DFT results

Formula & Space group & Method & γ$_{surf}$ [J m-2] \\
\hline
(2$\bar{1}$$\bar{1}$3) rhombohedral SnAu$_{3}$KSi$_{2}$Te$_{6}$ surface & R3, rhombohedral & r2SCAN+rVV10 & 0.36 \\